norrishite (K0.5Li0.5MnSi2O6) by r²SCAN+U => n(K 3p) per atom summed over filled states 6.0, VBM-referenced center of mass of the occupied K 3p partial DOS -13.16 eV, n(Mn 3d) per atom summed over filled states 4.9, VBM-referenced center of mass of the occupied Mn 3d partial DOS -2.95 eV, n(Si 3p) per atom summed over filled states 0.9, VBM-referenced center of mass of the occupied Si 3p partial DOS -6.45 eV
TaFe in R-3m by r²SCAN => n(Ta 5d) per atom summed over filled states 4.1, occupied Ta 5d band centre relative to E_F -2.32 eV, n(Fe 3d) per atom summed over filled states 6.7, occupied Fe 3d band centre relative to E_F -2.60 eV
Na3Ga(HPO4)(PO4)(OH) in C2/m by r²SCAN => n(Ga 4s) per atom summed over filled states 0.5, VBM-referenced center of mass of the occupied Ga 4s partial DOS -7.23 eV, n(Ga 4p) per atom summed over filled states 0.8, VBM-referenced center of mass of the occupied Ga 4p partial DOS -5.16 eV, n(H 1s) per atom summed over filled states 0.3, VBM-referenced center of mass of the occupied H 1s partial DOS -7.14 eV
PdCrTaO6 in P42nm by r²SCAN+U => n(O 2p) per atom summed over filled states 4.9, VBM-referenced center of mass of the occupied O 2p partial DOS -3.63 eV
BaSrYNbO6 in P222 by r²SCAN => n(O 2p) per atom summed over filled states 5.1, VBM-referenced center of mass of the occupied O 2p partial DOS -1.66 eV
Ba3Ho4O9 in R32 by r²SCAN => n(Ba 5p) per atom summed over filled states 5.9, VBM-referenced center of mass of the occupied Ba 5p partial DOS -10.96 eV, n(Ho 5d) per atom summed over filled states 1.3, VBM-referenced center of mass of the occupied Ho 5d partial DOS -1.90 eV, n(O 2p) per atom summed over filled states 5.1, VBM-referenced center of mass of the occupied O 2p partial DOS -1.25 eV
Ca2AgAu4Zn3 in P-4m2 by r²SCAN => n(Ag 4d) per atom summed over filled states 9.9, occupied Ag 4d band centre relative to E_F -4.77 eV, n(Au 5d) per atom summed over filled states 9.8, occupied Au 5d band centre relative to E_F -4.81 eV, n(Zn 3d) per atom summed over filled states 10, occupied Zn 3d band centre relative to E_F -7.54 eV
ZnNiPtO4 in Imma by r²SCAN+U => n(Zn 3d) per atom summed over filled states 9.9, VBM-referenced center of mass of the occupied Zn 3d partial DOS -5.74 eV, n(Ni 3d) per atom summed over filled states 8.2, VBM-referenced center of mass of the occupied Ni 3d partial DOS -3.02 eV, n(Pt 5d) per atom summed over filled states 7.6, VBM-referenced center of mass of the occupied Pt 5d partial DOS -4.31 eV
MnFeRu4Ga2 in P4/mmm by r²SCAN => n(Mn 3d) per atom summed over filled states 5.5, occupied Mn 3d band centre relative to E_F -2.73 eV, n(Fe 3d) per atom summed over filled states 6.4, occupied Fe 3d band centre relative to E_F -3.63 eV, n(Ru 4d) per atom summed over filled states 7.4, occupied Ru 4d band centre relative to E_F -2.52 eV
CdI2-type GeI2 by r²SCAN+rVV10 => n(Ge 4s) per atom summed over filled states 2.0, VBM-referenced center of mass of the occupied Ge 4s partial DOS -6.54 eV, n(Ge 4p) per atom summed over filled states 1.9, n(I 5p) per atom summed over filled states 5.1, VBM-referenced center of mass of the occupied I 5p partial DOS -2.10 eV
Sr2ZnGa3 in Fmmm by r²SCAN => n(Zn 3d) per atom summed over filled states 10, occupied Zn 3d band centre relative to E_F -7.23 eV, n(Ga 4s) per atom summed over filled states 1.3, occupied Ga 4s band centre relative to E_F -6.22 eV, n(Ga 4p) per atom summed over filled states 2.8, occupied Ga 4p band centre relative to E_F -1.91 eV
CsKNpF6 in P-31c by r²SCAN+U => n(Np 5f) per atom summed over filled states 3.6, VBM-referenced center of mass of the occupied Np 5f partial DOS -0.81 eV, n(F 2p) per atom summed over filled states 5.6, VBM-referenced center of mass of the occupied F 2p partial DOS -3.55 eV
Hf2RhGe2 in C2/m by r²SCAN => n(Hf 5d) per atom summed over filled states 3.1, occupied Hf 5d band centre relative to E_F -2.57 eV, n(Rh 4d) per atom summed over filled states 8.4, occupied Rh 4d band centre relative to E_F -3.20 eV, n(Ge 4s) per atom summed over filled states 1.3, occupied Ge 4s band centre relative to E_F -9.75 eV
Y3Rh2IrIn3 in P-62m by r²SCAN => n(In 5s) per atom summed over filled states 1.1, occupied In 5s band centre relative to E_F -6.02 eV, n(In 5p) per atom summed over filled states 2.1, occupied In 5p band centre relative to E_F -2.75 eV
ScRh5In4 in P4/mmm by r²SCAN => n(Sc 3d) per atom summed over filled states 1.7, occupied Sc 3d band centre relative to E_F -2.75 eV, n(Rh 4d) per atom summed over filled states 8.5, occupied Rh 4d band centre relative to E_F -2.65 eV, n(In 5s) per atom summed over filled states 1.0, occupied In 5s band centre relative to E_F -7.01 eV
BaMgAuGa2 in Imm2 by r²SCAN => n(Ga 4p) per atom summed over filled states 2.8, occupied Ga 4p band centre relative to E_F -2.39 eV
La2ScPt4Al3 in P-4m2 by r²SCAN => n(La 5d) per atom summed over filled states 2.1, occupied La 5d band centre relative to E_F -2.57 eV, n(La 4f) per atom summed over filled states 0.2, occupied La 4f band centre relative to E_F -2.23 eV, n(Sc 3d) per atom summed over filled states 1.8, occupied Sc 3d band centre relative to E_F -2.47 eV
YFe3Si2 in P63/mmc by r²SCAN => n(Y 4d) per atom summed over filled states 2.2, occupied Y 4d band centre relative to E_F -2.35 eV, n(Fe 3d) per atom summed over filled states 6.9, occupied Fe 3d band centre relative to E_F -2.55 eV, n(Si 3p) per atom summed over filled states 3.2, occupied Si 3p band centre relative to E_F -3.60 eV
K2LiCaBr5 in Cmc21 by r²SCAN+rVV10 => n(K 3p) per atom summed over filled states 6.0, VBM-referenced center of mass of the occupied K 3p partial DOS -11.68 eV, n(Br 4p) per atom summed over filled states 5.7, VBM-referenced center of mass of the occupied Br 4p partial DOS -1.07 eV
Rb3BeH5 in I4/mcm by r²SCAN => n(Rb 4p) per atom summed over filled states 6.0, VBM-referenced center of mass of the occupied Rb 4p partial DOS -10.69 eV, n(H 1s) per atom summed over filled states 1.3, VBM-referenced center of mass of the occupied H 1s partial DOS -1.74 eV
(C4H6O6)(C4H4N2) in P1 by r²SCAN+rVV10 => n(N 2p) per atom summed over filled states 3.6, VBM-referenced center of mass of the occupied N 2p partial DOS -4.51 eV
HfCd in P4/nmm by r²SCAN => n(Hf 5d) per atom summed over filled states 3.2, occupied Hf 5d band centre relative to E_F -1.77 eV, n(Cd 4d) per atom summed over filled states 10, occupied Cd 4d band centre relative to E_F -9.21 eV
C11H15ClN4 in P21 by r²SCAN+rVV10 => n(C 2p) per atom summed over filled states 2.8, VBM-referenced center of mass of the occupied C 2p partial DOS -5.08 eV, n(H 1s) per atom summed over filled states 0.7, VBM-referenced center of mass of the occupied H 1s partial DOS -5.47 eV, n(N 2p) per atom summed over filled states 3.3, VBM-referenced center of mass of the occupied N 2p partial DOS -4.14 eV
Ca2Au7Al12 in P-3 by r²SCAN => n(Au 5d) per atom summed over filled states 9.6, occupied Au 5d band centre relative to E_F -6.00 eV, n(Al 3p) per atom summed over filled states 2.3, occupied Al 3p band centre relative to E_F -3.87 eV